DFT results

r2SCAN predicts that BiMgO6Ru (P-31c, No. 163) (at 300 kelvin) has a median velocity of phonons carrying heat along the worst-conducting direction of 1.6 km s⁻¹ and a median lifetime of heat-carrying phonons along the direction of lowest thermal conductivity of 8.3 ps.